According to HSE06, a neutral B vacancy (Vac_B) (site 2 of 2) in ScV₃B₈ (scandium vanadium boride) (space group P6/mmm, hexagonal) (periodic cell with 48 atoms) has a density of states within about 0.4 eV of the Fermi level of 0.234 states/eV per atom. According to r2SCAN+SOC, intermetallic Sc₃IrGa₅ (space group P31m, trigonal) has a density of states within about 0.4 eV of the Fermi level of 0.324 states/eV per atom. At the r2SCAN+rVV10 level, Pb replacing In (PbIn) in intermetallic MnRh₂In (space group Fm3̄m, cubic) (site fraction 1/8) (remark: not the ground state) shows a density of states within about 0.4 eV of the Fermi level of 0.443 states/eV per atom, a spin polarisation near the Fermi level of 35.83 % and a largest spin moment on one atom of 4.063 μB. According to BEEF-vdW, a neutral In vacancy (VIn) in Y₄InSe₃ (yttrium indium selenide) (space group I4/mmm, tetragonal) (periodic cell with 32 atoms) has a density of states within about 0.4 eV of the Fermi level of 0.411 states/eV per atom.